When BaAu₂AlGe (F222) is calculated with DFT (r2SCAN), the volume is 23 Å³/atom.